We ran MS-B86bl on CdBeSSe (space group P3m1) and found that its volume is 22 Å³ per atom.